1. bismuth niobate (space group C2/c), Sn_Nb, sublattice concentration 1/4: r²SCAN substitution energy 5.93 eV
2. Hg5SSeTe3 (space group Cm), neutral S_Te (site 2 of 3), supercell size: 30 atoms, reference: pure elements: optPBE-vdW formation energy -0.14 eV
3. Co8Mn4Pb3Sn (space group Pm-3m): PBEsol density 11.12 g/cm³, mean distance to the nearest neighbour 2.571 Å, lattice constant a 5.980 Å, mean distance from Sn to its 8 nearest neighbours 2.552 Å, mean distance from Pb to its 8 nearest neighbours 2.602 Å
4. Mg5Y3 (space group Cmmm), neutral V_Mg (site 2 of 3), 32-atom supercell, Y-rich conditions: r²SCAN formation energy 1.30 eV
5. Na10AsPO8Te2 (space group P-4m2): mBJ mean electron effective mass 0.52 m_e
6. Ca3Pt7Zn2 (space group C2/m), Cd substituting for Zn, 1 in 6: HSE12 density of states within about 0.4 eV of the Fermi level 0.352 states/eV per atom
7. Bi2CdMgNaRb (space group Pmm2): r²SCAN shear modulus (Hill average) 9.49 GPa, Young's modulus (Hill average) 24.12 GPa, energy of mixing from RbNaMg2Bi2 and RbNaCd2Bi2 in the P4mm structure -5.984 meV/atom, Poisson's ratio (Hill average) 0.271, longitudinal speed of sound in a polycrystal 2.367 km/s, transverse speed of sound in a polycrystal 1.327 km/s
8. CNTiZr (space group R3m), neutral Ti_Zr, 28 atoms/cell: TPSS density of states within about 0.4 eV of the Fermi level 0.311 states/eV per atom
9. CdIr7V8 (space group I4mm), intermediate defect pair: r²SCAN shortest distance between the two Cd atoms 3.463 Å
10. CoFe2(001) surface (space group Fmmm), 5.9 Å slab: LDA (remark: doubtful: it includes the strain energy of another functional's geometry) surface energy 3.14 J/m2
11. CuInSn2(110) surface (space group P4/mmm), 9.1 Å slab: r²SCAN (remark: doubtful) density of states within about 0.2 eV of the Fermi level 0.391 states/eV per atom
12. BaSrS2O8 (space group P-3m1), Cl substituting for O (1-fold site), 1 in 24: LDA (remark: doubtful: it includes the strain energy of another functional's geometry) substitution energy 3.01 eV
13. Hg2MgTe3(100) surface (space group Cmc21), 20.6 Å slab: PBEsol electron affinity 4.43 eV
14. La2Pt3RhSi4 (space group C222), Ca_La, sublattice concentration 1/6: HSE06 density of states within about 0.4 eV of the Fermi level 0.372 states/eV per atom
15. Mg3Se4Te4Zn5 (space group Pm): GW (G0W0@PBEsol) calculated widest gap near the Fermi level 2.026 eV, calculated gap between filled and empty levels 2.026 eV
16. Mg5Bi (space group P-62m): rMS-RPBEl (remark: doubtful: it includes the strain energy of another functional's geometry) formation energy -0.05 eV/atom
17. BiCdSc (space group P4/nmm): PBEsol density of states within about 0.4 eV of the Fermi level 0.572 states/eV per atom
18. AgO8Pd6Y (space group Pm-3), neutral O_i, supercell size: 32 atoms, reference: pure elements: vdW-DF-cx (remark: doubtful: it includes the strain energy of another functional's geometry) formation energy 2.06 eV
19. Mg2ZnSn5O8 (space group Pmm2), Sb substituting for Mg (site 2 of 2), 1 in 4: r2SCAN+rVV10 substitution energy 3.77 eV
20. HgS6Se2Zn7 (space group P3m1), neutral V_Zn (site 6 of 7), supercell size: 48 atoms, reference: pure elements: PBEsol+D3 (remark: doubtful: it includes the strain energy of another functional's geometry) formation energy 3.73 eV
21. BiSc2Se (space group R-3m), In_Sc, sublattice concentration 1/14: vdW-DF2 density of states within about 0.4 eV of the Fermi level 0.527 states/eV per atom
22. Ru3Rh (space group P63/mmc), Mn substituting for Ru, 1 in 18: r2SCAN+rVV10 density of states within about 0.4 eV of the Fermi level 0.869 states/eV per atom, spin polarisation near the Fermi level 3.93 %, net spin moment of the cell 2.492 μB, largest spin moment on one atom 3.444 μB
23. ClRe3S11Ta3 (space group P-1), two widely spaced dopants: HSE06+D3(BJ) density of states within about 0.4 eV of the Fermi level 0.149 states/eV per atom
24. Ga2IrPdSr(100) surface (space group P4/nmm), 4.3 Å slab: LDA (remark: doubtful) density of states within about 0.2 eV of the Fermi level 0.516 states/eV per atom